DFT results

Formula	Space group	System	Method	Remark	Result
In-Zn-O in the amorphous phase (In:Zn at. ratio 1:1)	-	O atom (bonded to 2 In and 2 Zn at 1.96 to 2.22 Å), no defects, quench #6	r2SCAN with semicore states	such values missed their lab check; a learned potential made the glass; the sign means little, as η is near 1	C_Q (e²qQ/h) of ¹⁷O 1.98 MHz
Al3Pd2	P-3m1, No. 164	free-standing wire, 0.44 nm across and running along [0001],, 5-atom Al3Pd2 repeat unit	RPBE on rescaled r2SCAN geometries	not checked against measurements	formation energy per atom relative to the parent bulk crystal at 0 K 1.177 eV per atom; (E − E_bulk)/A at 0 K (A the nominal surface area) 1.28 J m⁻²
In-Zn-O in the amorphous phase (In:Zn at. ratio 2:1)	-	In atom (bonded to 6 O; 2.76 Å from the defect) at interstitial H (charge +1; as a hydroxyl; nearest metals In at 2.7 Å, In at 2.8 Å, Zn at 2.8 Å, In at 2.9 Å and In at 3.1 Å)	LAK on r2SCAN geometries	such values missed their lab check, which had only other elements; a learned potential made the glass	¹¹⁵In NQCC (C_Q) 117 MHz
m-hafnium dioxide	-	Sn(Hf)–Ba(Hf) pair, charge -1, spin 1/2, about C1 symmetry, nucleus: Hf with 7 O at 2.02 to 2.32 Å, 2.11 Å from the atom with the most spin	PBEsol on HSE06 geometries	the isotropic part lacks core polarization	A_iso(¹⁷⁷Hf) -9.04 MHz; dipolar ¹⁷⁷Hf hyperfine coupling constant T (A∥ = a_iso + 2T) 0.84 MHz
Ir(acac)(CO)2* → Ir(CH3C(O)CC(CH3)O)(CO)2* + H* on Ir(211) with a NH precoverage of 7.7 per nm²	-	1.82 nm² cell, acac: acetylacetonate	harmonic transition-state theory on rev-vdW-DF2	this method missed its lab check on clean surfaces' barriers; the barrier may be far too high, as the path may not begin at the reactant's lowest pose; may be too fast, as any rise to the separated fragments isn't counted	log10 of the probability of reaction per impinging gas molecule at 300 °C, provided the layer does not block it 0.0
gaseous MoH(HCOO)(CO)3	-	-	ωB97X-V	-	dipole moment 2.15 D
acetylacetone (enol) adsorbed on bare monoclinic ZrO2(001)	-	coverage 0.93 per nm², intact	r2SCAN+rVV10	the surface is metastable, as it has a lower form; at best metastable, as a reacted form is lower in r2SCAN+rVV10; a bond of the surface opens	closest bonding distance of adsorbate O to surface Zr 2.20 Å; closest bonding distance of adsorbate C to surface O 1.37 Å
Bi adatom on Cu(100)	-	-	DFT (PBEsol)	the same calculation in r2SCAN+rVV10 missed its lab check on barriers	Ed (hopping, easiest direction) 0.555 eV; exchange diffusion barrier with a surface atom 1.023 eV
hafnium zirconate	Pc, No. 7	H(i)–F(O) pair, O position, neighbour shell 1 Hf + 2 Zr averaging 2.11 Å, spin moment 1 μB at q = +1, 0 μB at q = 0, metastable at q = 0	HISS	one charge is never the lowest (negative U); such values missed their lab check	Franck–Condon energy EFC in final charge state +1, from the ground-state geometry of initial charge state 0 1.45 eV; dimensionless Huang–Rhys coupling constant S for the defect relaxing in charge state +1 from its charge 0 geometry 52; effective phonon energy ħΩ in charge state +1, along the +1/0 configuration coordinate 24 meV; effective phonon energy ħΩ in charge state 0, along the +1/0 configuration coordinate 28 meV
AlN	F-43m	Ca on Al's site at the intrinsic stacking fault on (111), charge -1, relative to its site in the bulk on the polar fault's lower-energy side	HSE06 on r2SCAN geometries (VASP)	not checked against measurements; uncertain by about 0.02 eV from the potential step across the fault	E_seg (hexagonal stacking, 0.3 Å from the fault midplane toward the cation face) 0.195 eV; site energy E_site in hexagonal (ABA) stacking at a distance of 2.2 Å from the central plane of the fault in the anion-face direction 0.055 eV; E_site (cubic stacking, 4.7 Å from the fault midplane toward the anion face) -0.083 eV
clean, distorted cubic TaN(100) surface	-	C atom (bonded to F and 2 C, and to Ta of the surface) of intact adsorbed hexafluorobutadiene, adsorption density 0.65 nm⁻²	r2SCAN+rVV10	the thin slab distorts; the surface is metastable, as it has a lower form; at best metastable, as a reacted form is lower	d_C-F 1.35 Å; lower end of the C–C bond-length range 1.37 Å; longest C–C bond length 1.53 Å; C–Ta bond length to the surface 2.78 Å; height h above the top non-H atom of the adsorbate-free slab 1.9 Å
reactant complex of the gas-phase abstraction Ru(CH2CHCHCH2)(PhEt) + O → Ru(cyclo[C(CHCH3)CHCHCHCHCH])(CH2CHCHCH2) + OH	-	triplet; PhEt: ethylbenzene	PBE0-D3(BJ)//ωB97X-D3(BJ)	not checked against measurements	enthalpy at 298 K with respect to the infinitely separated reactants -211.0 kJ/mol